Computed values

formula, symmetry, case, functional, remark, result
α-gallium nitride, -, "N monovacancy complexed with P incorporated on the N sublattice, charge +3, Cs symmetry, atom: the defect's P, with 4 Ga as neighbours", DFT-r2SCAN, -, on-site force constant along the stiffest axis (all other atoms fixed) 25.8 eV/Å²; second-largest eigenvalue of the single-atom Hessian (all other atoms frozen) 17.5 eV/Å²; lowest eigenvalue of the single-atom Hessian (all other atoms frozen) 16.1 eV/Å²
beta-gallium oxide, -, "N incorporated on the O sublattice, charge 0, at a 3-fold site of O, Cs symmetry, atom: the defect's N, with 3 Ga as neighbours", DFT-r2SCAN, -, on-site force constant along the stiffest axis (all other atoms fixed) 25.6 eV/Å²; second-largest eigenvalue of the single-atom Hessian (all other atoms frozen) 24.8 eV/Å²; lowest eigenvalue of the single-atom Hessian (all other atoms frozen) 5.98 eV/Å²
wurtzite beryllium oxide, -, "H interstitial complexed with F incorporated on the O sublattice, charge -2, Cs symmetry, atom: the defect's F, with 3 Be as neighbours", DFT-r2SCAN, -, on-site force constant along the stiffest axis (all other atoms fixed) 35.9 eV/Å²; second-largest eigenvalue of the single-atom Hessian (all other atoms frozen) 7.51 eV/Å²; lowest eigenvalue of the single-atom Hessian (all other atoms frozen) 4.51 eV/Å²
zinc-blende ZnS, -, "H interstitial complexed with the H interstitial, charge 0, D2d symmetry, atom: the other of the defect's two H, with 1 H as neighbours", DFT-r2SCAN, -, on-site force constant along the stiffest axis (all other atoms fixed) 34.4 eV/Å²; second-largest eigenvalue of the single-atom Hessian (all other atoms frozen) 1.80 eV/Å²; lowest eigenvalue of the single-atom Hessian (all other atoms frozen) 0.52 eV/Å²; harmonic ZPE(H) − ZPE(D) 60 meV
CuAu-type GaInAs₂, -, "H interstitial complexed with C incorporated on the As sublattice, In and Ga in alternate (001) planes (the real alloy is mostly random), charge 0, Cs symmetry, atom: the defect's H, with 1 C as neighbours", DFT-r2SCAN, the structure may be metastable in r2SCAN, on-site force constant along the stiffest axis (all other atoms fixed) 28.0 eV/Å²; second-largest eigenvalue of the single-atom Hessian (all other atoms frozen) 2.28 eV/Å²; lowest eigenvalue of the single-atom Hessian (all other atoms frozen) 1.84 eV/Å²; harmonic ZPE(H) − ZPE(D) 75 meV
m-zirconia, -, "Si incorporated on the Zr sublattice complexed with Nb incorporated on the Zr sublattice, charge 0, C1 symmetry, atom: the defect's Si, with 4 O as neighbours", DFT-r2SCAN, -, on-site force constant along the stiffest axis (all other atoms fixed) 41.6 eV/Å²; second-largest eigenvalue of the single-atom Hessian (all other atoms frozen) 38.1 eV/Å²; lowest eigenvalue of the single-atom Hessian (all other atoms frozen) 25.9 eV/Å²
zinc-blende indium phosphide, -, "C incorporated on the P sublattice complexed with C incorporated on the P sublattice, charge +2, Cs symmetry, atom: one of the defect's two C, with 1 C and 3 In as neighbours", DFT-r2SCAN, -, on-site force constant along the stiffest axis (all other atoms fixed) 77.1 eV/Å²; second-largest eigenvalue of the single-atom Hessian (all other atoms frozen) 2.78 eV/Å²; lowest eigenvalue of the single-atom Hessian (all other atoms frozen) 1.75 eV/Å²
diamond-cubic Ge, Fd-3m, "Al on Ge's site next to interstitial Li, at the measured lattice, charge 0, C3v symmetry, atom: the defect's Al, with 4 Ge and 1 Li as neighbours", DFT-r2SCAN, -, on-site force constant along the stiffest axis (all other atoms fixed) 15.3 eV/Å²; second-largest eigenvalue of the single-atom Hessian (all other atoms frozen) 8.93 eV/Å²; lowest eigenvalue of the single-atom Hessian (all other atoms frozen) 8.91 eV/Å²